First-principles data

crystal & space group & case & theory & off-center displacement of Re [Å] \\
\hline
diamond-cubic Ge & Fd-3m & Re on Ge's site, charge -1 & DFT-r2SCAN & 0.00 \\